{"formula": "CaCl5MnTl", "sg": "C2/c, no. 15", "xc": "r2SCAN+U+rVV10", "electron band mass [m₀]": 1.60}
{"formula": "O9P2Sb2Zn", "sg": "P212121, no. 19", "xc": "r2SCAN", "E above hull [meV per atom]": 43, "cohesion energy [eV per atom]": 4.72, "density ρ [g/cm3]": 4.15, "SOC-corrected formation energy [eV per atom]": -1.936}
{"formula": "Br4CoKNa", "sg": "P21/m, no. 11", "xc": "r2SCAN+U+rVV10", "electron DOS effective mass [m₀]": 15, "NC (300 K) [cm^-3]": 1.4e+21, "energy of the next same-spin conduction band above the lowest conduction band [eV]": 0.00, "hole effective mass mp* [m₀]": 6.5, "mdh* [m₀]": 8.1, "VB effective density of states at 300 K [cm^-3]": 5.7e+20}
{"formula": "Ag2F6Ru", "sg": "C2/m, no. 12", "xc": "r2SCAN", "net magnetic moment μ [Bohr magnetons per atom]": 0.0}